| Compound | System | Theory | Remark | ¹⁷O quadrupole coupling C_Q (eQV_zz/h) [MHz] | Asymmetry parameter η of the electric field gradient tensor |
|---|---|---|---|---|---|
| low-density amorphous structure of InGaZnO₄ at 4.75 grams per cubic centimetre | O atom (bonded to 2 In, 1 Ga and 1 Zn at 1.81 to 2.41 Å), sample 8, generated by quenching, no defect introduced | r²SCAN | such values missed their lab check; a learned potential made the glass | -3.38 | 0.63 |